LiAgCuMg4In2AlS10 in P1 by r²SCAN's bands and phonons, by Fröhlich's formula => larger of the electron and hole Fröhlich coupling constants, using r2SCAN phonons 3.2
double perovskite AlNbO<sub>6</sub>Sr<sub>2</sub> by r²SCAN's bands and phonons, by Fröhlich's formula => larger of the electron and hole Fröhlich coupling constants, using r2SCAN phonons 3.4
MgO in Fm-3m by r²SCAN's bands and phonons, by Fröhlich's formula => larger of the electron and hole Fröhlich coupling constants, using r2SCAN phonons 3.9